According to r²SCAN, amorphous Sc0.6Ga0.4O1.5 on GaN (remark: a learned potential made the glass) has a dielectric layer mass density of 4.080 g/cc and an electronic dielectric constant of the gate insulator of 3.762.

According to r²SCAN, amorphous Si0.8Ti0.2O1.22N0.52 on 4H-SiC (remark: a learned potential made the glass) has a dielectric layer mass density of 2.506 g/cc and an electronic dielectric constant of the gate insulator of 2.994.

According to r²SCAN, amorphous Be0.7In0.3O1.15 on Si (remark: a learned potential made the glass; this method failed its lab check) has a dielectric layer mass density of 4.418 g/cc and an electronic dielectric constant of the gate insulator of 3.315.

According to r²SCAN, the 4H-SiC–Hf0.7Ga0.3O1.35N0.34 interface (remark: a learned potential made the glass) has a dielectric layer mass density of 8.150 g/cc and an electronic dielectric constant of the gate insulator of 4.391.

According to r²SCAN, amorphous Mg0.6Al0.4O1.03N0.11 on GaN (remark: a learned potential made the glass) has a dielectric layer mass density of 2.864 g/cc and an electronic dielectric constant of the gate insulator of 2.886.

At the r²SCAN level, the InP–Ga0.6Al0.4O1.5 interface (remark: a learned potential made the glass; this method failed its lab check) shows a dielectric layer mass density of 4.226 g/cc and an electronic dielectric constant of the gate insulator of 3.096.

At the r²SCAN level, the GaN–Hf0.7Tb0.3O1.85 interface (remark: a learned potential made the glass) shows a dielectric layer mass density of 8.732 g/cc and an electronic dielectric constant of the gate insulator of 4.046.

At the r²SCAN level, the GaN–Si0.7Al0.3O1.85 interface (remark: a learned potential made the glass) shows a dielectric layer mass density of 2.286 g/cc and an electronic dielectric constant of the gate insulator of 2.199.

According to r²SCAN, the Si–Al0.6Ta0.4O1.9 interface (remark: a learned potential made the glass; this method failed its lab check) has a dielectric layer mass density of 4.990 g/cc and an electronic dielectric constant of the gate insulator of 3.123.

According to r²SCAN, the 4H-SiC–Si0.7Er0.3O1.85 interface (remark: a learned potential made the glass) has a dielectric layer mass density of 4.060 g/cc and an electronic dielectric constant of the gate insulator of 2.572.

At the r²SCAN level, the 3C-SiC–Hf0.1Si0.9O2 interface (remark: a learned potential made the glass; this method failed its lab check) shows a dielectric layer mass density of 2.778 g/cc and an electronic dielectric constant of the gate insulator of 2.253.

According to r²SCAN, the 4H-SiC–Nb0.6Ti0.4O2.3 interface (remark: a learned potential made the glass) has a dielectric layer mass density of 3.504 g/cc and an electronic dielectric constant of the gate insulator of 4.117.

According to r²SCAN, the GaN–Al0.5B0.5O0.33N0.78 interface (remark: a learned potential made the glass) has a dielectric layer mass density of 2.506 g/cc and an electronic dielectric constant of the gate insulator of 3.417.

According to r²SCAN, the InP–Be0.6Zr0.4O1.4 interface (remark: a learned potential made the glass; this method failed its lab check) has a dielectric layer mass density of 4.107 g/cc and an electronic dielectric constant of the gate insulator of 3.700.

At the r²SCAN level, the GaN–Mg0.9Nb0.1O1.15 interface (remark: a learned potential made the glass) shows a dielectric layer mass density of 3.254 g/cc and an electronic dielectric constant of the gate insulator of 3.134.

At the r²SCAN level, the GaN–Ga0.9Be0.1O1.45 interface (remark: a learned potential made the glass) shows a dielectric layer mass density of 4.811 g/cc and an electronic dielectric constant of the gate insulator of 3.339.

According to r²SCAN, the Si–Zn0.9Hf0.1O0.67N0.29 interface (remark: a learned potential made the glass; this method failed its lab check) has a dielectric layer mass density of 5.742 g/cc and an electronic dielectric constant of the gate insulator of 4.845.

At the r²SCAN level, the GaN–Al0.7Ti0.3O1.2N0.3 interface (remark: a learned potential made the glass) shows a dielectric layer mass density of 3.108 g/cc and an electronic dielectric constant of the gate insulator of 3.732.

According to r²SCAN, amorphous Ta0.9Sr0.1O2.35 on GaN (remark: a learned potential made the glass) has a dielectric layer mass density of 6.821 g/cc and an electronic dielectric constant of the gate insulator of 3.843.

At the r²SCAN level, the SiGe3–HfO2 interface (remark: a learned potential made the glass; this method failed its lab check) shows a dielectric layer mass density of 8.912 g/cc and an electronic dielectric constant of the gate insulator of 4.128.

At the r²SCAN level, the Si–Si0.8B0.2O1.9 interface (remark: a learned potential made the glass; this method failed its lab check) shows a dielectric layer mass density of 2.177 g/cc and an electronic dielectric constant of the gate insulator of 2.142.

At the r²SCAN level, amorphous Ge1O1.71N0.19 on Si (remark: a learned potential made the glass; this method failed its lab check) shows a dielectric layer mass density of 3.730 g/cc and an electronic dielectric constant of the gate insulator of 2.779.

According to r²SCAN, amorphous B0.8Sc0.2O1.5 on Ge (remark: a learned potential made the glass; this method failed its lab check) has a dielectric layer mass density of 2.054 g/cc and an electronic dielectric constant of the gate insulator of 2.388.

At the r²SCAN level, amorphous La0.7Sc0.3O1.09N0.27 on 4H-SiC (remark: a learned potential made the glass) shows a dielectric layer mass density of 5.453 g/cc and an electronic dielectric constant of the gate insulator of 4.674.